bare C54-TiSi2(001) slab, reaction Hf(OtBu)4 → Hf(OtBu)3* + OtBu* (Hf(OtBu)4 = tetrakis(tert-butoxo)hafnium), supercell area of 1.57 nm² by optB88-vdW//r²SCAN+rVV10 (remark: not checked against measurements; the slab has a lower form) -> reaction energy from the separated reactants to the adsorbed products, with the surface annealed -3.46 eV
CCHCHC(a) → 2 CHC(a) over the N/Ti-terminated TiN(100) facet by optB88-vdW//rev-vdW-DF2 (remark: not checked against measurements) -> energy of reaction with all species adsorbed separately 0.82 eV
bare Mo(110), reaction [C5H13O2Si]* + Mo(PhEt)2 → [C5H13O2Si]Mo(PhEt)* + PhEt (Mo(PhEt)2 = bis(ethylbenzene)molybdenum) at a full inhibitor layer of trimethoxy(propyl)silane (bound by Si(nPr)(OMe)3 → SiC5H13O2* + CH2O* + ½ H2; 2.0 per nm²), 1.54 nm² cell by optB88-vdW//r²SCAN+rVV10 (remark: not checked against measurements) -> energy of the separated products relative to the separated reactants 0.84 eV
CHCCHCHCHC(ads) → CCHCHCHC(ads) + CH(ads) on Ir(111) by optB88-vdW//rev-vdW-DF2 (remark: not checked against measurements) -> energy of reaction with all species adsorbed separately -0.55 eV
Langmuir-Hinshelwood step hfac* + CH3CH2OH* → Hhfac* + CH3CH2O* on Ru(0001), Hhfac: hexafluoroacetylacetone (enol), hfac: hexafluoroacetylacetonate by r²SCAN+rVV10//rev-vdW-DF2 (remark: not checked against measurements) -> energy of reaction with all species adsorbed separately -0.28 eV
a-SiO2 (4.1 OH/nm²), reaction Ru(chd)(CO)3 → Ru(chd)(CO)2* + CO (Ru(chd)(CO)3 = tricarbonyl(1,3-cyclohexadiene)ruthenium) at a full inhibitor layer of (dimethylamino)trimethylsilane (bound by SiMe3(NMe2) + H* → SiC3H9* + C2H7N; 2.8 per nm²), supercell area of 1.45 nm² by HSE06-D3(BJ)//r²SCAN+rVV10 (remark: not checked against measurements; a product has no bond to the surface, and might desorb; one patch of a glass that a learned potential made; the slab has a lower form) -> energy of the separated products relative to the separated reactants 1.52 eV
a-Ta2O5 (4.7 OH/nm²), reaction O-H* + Hf(NEtMe)4 → O-Hf(NEtMe)3* + HNEtMe (Hf(NEtMe)4 = tetrakis(ethylmethylamido)hafnium), supercell area of 1.27 nm² by optB88-vdW//r²SCAN+rVV10 (remark: not checked against measurements; one patch of a glass that a learned potential made; the slab has a lower form) -> ΔE, separated reactants → adsorbed products -3.10 eV, energy of the separated products relative to the separated reactants -1.95 eV, desorption energy of the gaseous by-product 1.15 eV
the reaction CH3NHCCH2* → CH2CNHCH2* + H* on Co/Si-terminated CoSi(100) by rev-vdW-DF2 (remark: not checked against measurements) -> energy of reaction with all species adsorbed separately 0.38 eV